Computed values

Crystal; Theory; Result
Au(111)/Ca₂Sn(001); r²SCAN+rVV10; "shortest interatomic distance across the interface 2.74 Å; interface dipole 2.34 eV"
Nd₂O₂Se(0001)/Si(111), lattice match 2; r²SCAN+rVV10; shortest interatomic distance across the interface 1.69 Å